At the DFT-LDA level, bismuth incorporated on the nickel sublattice (Bi$_{Ni}$) in B20 NiSi (space group P2$_1$3, #198) (1 out of 16) (remark: doubtful: it includes the strain energy of another functional's geometry) shows a substitution energy of 5.7 eV.
According to r2SCAN meta-GGA, sulfur incorporated on the oxygen sublattice (S$_{O}$) (site 4 of 4) in orthorhombic SnAl$_4$O$_7$ (space group Pmn2$_1$, #31) (1 out of 28) (remark: doubtful: the cell isn't fully relaxed) has a substitution energy of 4.2 eV.
At the GGA-PBEsol level, chlorine incorporated on the sulfur sublattice (Cl$_{S}$) (site 2 of 3) in hexagonal InGaS$_3$ (space group P6$_1$, #169) (1 out of 18) shows a substitution energy of 0.5 eV.
At the r²SCAN+rVV10 level, phosphorus incorporated on the arsenic sublattice (P$_{As}$) (site 1 of 2) in hexagonal Sc$_4$As$_3$Te (space group P6$_3$/mmc, #194) (1 out of 18) shows a substitution energy of -0.2 eV.
According to BEEF-vdW, oxygen incorporated on the boron sublattice (O$_{B}$) (site 1 of 3) in tetragonal YB$_4$ (space group P4/mbm, #127) (1 out of 32) (remark: doubtful: it includes the strain energy of another functional's geometry) has a substitution energy of 1.2 eV.
According to PET-OMat-S (machine-learned potential), nickel incorporated on the platinum sublattice (Ni$_{Pt}$) in monoclinic BaPtP$_2$ (space group P2/m, #10) (1 out of 8) has a substitution energy of 0.9 eV.
At the GGA-PBEsol level, F substituting for O (site 2 of 3) in WPO5 (space group C2/c) (1 in 20) shows a substitution energy of 1.2 eV.
At the GGA-PBEsol level, ruthenium incorporated on the iridium sublattice (Ru$_{Ir}$) in tetragonal VMnIr$_2$ (space group P4/mmm, #123) (1 out of 16) (remark: doubtful) shows a substitution energy of 0.7 eV.
According to r²SCAN+rVV10, copper incorporated on the palladium sublattice (Cu$_{Pd}$) (4-fold site) in tetragonal Pd$_3$Te$_4$ (space group I4$_1$/amd, #141) (1 out of 12) has a substitution energy of 0.5 eV.
According to BEEF-vdW, titanium incorporated on the scandium sublattice (Ti$_{Sc}$) (13-fold site) in rhombohedral Sc$_3$Ge$_2$ (space group R-3, #148) (1 out of 18) (remark: doubtful: it includes the strain energy of another functional's geometry) has a substitution energy of 0.5 eV.
According to r2SCAN meta-GGA, indium incorporated on the aluminum sublattice (In$_{Al}$) in tetragonal AgZn$_2$AlTe$_4$ (space group I-42m, #121) (1 out of 4) has a substitution energy of 0.3 eV.
According to r2SCAN meta-GGA, lutetium incorporated on the yttrium sublattice (Lu$_{Y}$) (next to 3 S, 1 Se and 2 Si) in monoclinic Y$_4$SiSeS$_2$ (space group P2/m, #10) (1 out of 16) has a substitution energy of 0.3 eV.
At the r²SCAN+D3(BJ) level, indium incorporated on the cadmium sublattice (In$_{Cd}$) in monoclinic Cd$_2$SnBr$_6$ (space group C2/m, #12) (1 out of 8) shows a substitution energy of 1.0 eV.
According to PET-MAD-S 1.6 (machine-learned potential), gallium incorporated on the germanium sublattice (Ga$_{Ge}$) in tetragonal Sr$_2$Au$_4$Al$_3$Ge (space group P-4m2, #115) (1 out of 4) has a substitution energy of -0.4 eV.
At the r²SCAN+D3(BJ) level, antimony incorporated on the tantalum sublattice (Sb$_{Ta}$) in monoclinic ZrTi$_2$TaN$_4$ (space group P2/m, #10) (1 out of 4) shows a substitution energy of 6.0 eV.
At the PET-OMat-S+D3(BJ) (machine-learned potential) level, hafnium incorporated on the lanthanum sublattice (Hf$_{La}$) in monoclinic LaAuS$_2$ (space group C2/m, #12) (1 out of 9) shows a substitution energy of 1.8 eV.
At the r²SCAN+rVV10 level, bismuth incorporated on the silicon sublattice (Bi$_{Si}$) (next to 3 Ge and 1 Sn) in trigonal Sn$_5$Ge$_4$Si$_3$ (space group P3m1, #156) (1 out of 9) (remark: doubtful) shows a substitution energy of 0.1 eV.
At the DFT-LDA level, P substituting for Si (site 8 of 9) in Sn6GeSi9 (space group Cm) (1 in 27) (remark: doubtful: it includes the strain energy of another functional's geometry) shows a substitution energy of 0.3 eV.
According to r2SCAN meta-GGA, scandium incorporated on the titanium sublattice (Sc$_{Ti}$) in rhombohedral TiW$_6$ (space group R-3m, #166) (1 out of 4) has a substitution energy of 1.2 eV.
At the rev-vdW-DF2 level, aluminum incorporated on the magnesium sublattice (Al$_{Mg}$) in tetragonal MgNiP (space group P4/nmm, #129) (1 out of 16) (remark: doubtful: it includes the strain energy of another functional's geometry) shows a substitution energy of 0.5 eV.
According to HSE06 hybrid DFT, gallium incorporated on the indium sublattice (Ga$_{In}$) in monoclinic Y$_4$InS$_2$ (space group P2$_1$/m, #11) (1 out of 4) has a substitution energy of -0.1 eV.
At the r²SCAN+SOC level, arsenic incorporated on the germanium sublattice (As$_{Ge}$) in tetragonal Ti$_2$PtNiGe$_2$ (space group P-4m2, #115) (1 out of 8) (remark: doubtful: it includes the strain energy of another functional's geometry) shows a substitution energy of 0.2 eV.
According to PET-OMat-S (machine-learned potential), Bi substituting for Se (next to 3 Ta) in ZrTaSe4 (space group P-3m1) (1 in 16) (remark: doubtful: it includes the strain energy of another functional's geometry) has a substitution energy of 1.9 eV.
At the PET-OMat-S (machine-learned potential) level, bismuth incorporated on the tin sublattice (Bi$_{Sn}$) in kesterite BeCu$_2$SnSe$_4$ (1 out of 4) shows a substitution energy of 0.8 eV.